DFT results

## ZnGeCl6, neutral vacancy on the Zn sublattice (VZn) in a sheet, 32-atom cell, from the pure elements
WC results
defect formation enthalpy ΔHf: 5.30 eV

## PdSe2 [Pa-3], I substituting for Se, 1 in 16
LDA results
density of states N(E) averaged over approximately EF ± 0.4 eV: 0.575 states/eV per atom

## alpha-ZrNI [Pmmn], 2D slab, 2 layers
LDA results
EA: 4.84 eV

## InAl4Sb5 [R3m]
PET-OMat-S (machine-learned potential) results
GH: 24.98 GPa
modulus of elasticity (Hill average): 63.24 GPa
elastic constant C11: 82.15 GPa
elastic constant C12: 28.65 GPa
elastic constant C13: 23.19 GPa
elastic constant C33: 91.33 GPa

## ScInN2 [P3m1], (11-20) face, 5.3 Å film
LDA results
EA: 3.61 eV

## Ag2GaSn [P-6m2], (11-20) surface, 6.5 Å film
PBE results
mean nearest-neighbor separation: 2.689 Å
separation of the film's two opposite outermost atomic planes: 4.990 Å
shortest interatomic distance d_min: 2.631 Å

## GaAlSbAs [R3m], (11-20) face, 6.3 Å film
r2SCAN results
ionization energy: 5.17 eV

## NbCrN [P4/nmm], (100) face, 4.5 Å film
PBE results
remark: doubtful
mean nearest-neighbor separation: 1.975 Å
separation of the film's two opposite outermost atomic planes: 3.169 Å
shortest interatomic distance d_min: 1.906 Å

## Cd2Zn2Se3Te [Cm], (010) face, 10.5 Å film
PBE+D3 results
ionization energy: 5.45 eV

## RbScO2 [P63/mmc], (11-20) surface, 8.2 Å film
SevenNet-l3i5 (machine-learned potential) results
surface energy per unit area: 0.58 J/m²

## chalcopyrite ZnGeP2
r²SCAN+D3(BJ) results
average electronic part of the relative permittivity: 10.48
direction-averaged n(0): 3.237
lab value: electronic permittivity = 10.07 (chalcopyrite), refractive index = 3.1 (chalcopyrite, mid-infrared)

## Ge6STe5 [P1], Ga substitutional on Ge (GaGe) (site 4 of 6), 1 in 12
AM05 results
remark: doubtful: it includes the strain energy of another functional's geometry
energy of substitution: -0.11 eV

## Ga2TeSe, 2D slab
HSE06@PBE results
remark: doubtful
EA: 4.03 eV

## InGa2Al2P5 [Cm]
PBE results
average volume per atom: 21.8 Å3/atom

## Li2Mg [Cmcm]
PBE results
enthalpy of formation: -0.04 eV atom⁻¹

## ZnI2 [P-3m1]
PET-MAD-S 1.6+D3(BJ) (machine-learned potential) results
maximum phonon frequency at Γ (simulation cell): 169.4 cm⁻¹

## SnGeSb2TeSe4 [Cm]
MACE-MPA-0 (machine-learned potential) results
average volume per atom: 30.3 Å3/atom

## B6P5N [P31m]
PBE results
average volume per atom: 10.7 Å3/atom

## PbCdTe2 [R3m]
GLLB-SC results
average electron effective mass: 0.31 m₀

## Th3Si2 [P4/mbm]
r2SCAN results
lattice parameter a: 7.855 Å
cell parameter along the c axis: 4.169 Å
ρ_calc: 9.713 g cm⁻³
mean nearest-neighbor separation: 2.874 Å
shortest interatomic distance d_min: 2.498 Å
lab value: a = 7.835, c = 4.154 Å (tetragonal), density = 9.8 g/cm³ (X-ray)

## SnSe2 [Fdd2]
r2SCAN results
hole conductivity effective mass (directional harmonic mean): 0.489 m₀

## Na4SSe [P4/mmm], (101) face, 11.5 Å film
PBE+D3(BJ) results
remark: doubtful: it includes the strain energy of another functional's geometry
surface energy per unit area: 0.40 J/m²

## In3AlSb3P [Pmm2]
WC results
computed band-gap energy: 0.00 eV

## Cd2ZnTe3 [I-4m2], (100) face, 6.9 Å film
PBE+D3 results
EA: 3.57 eV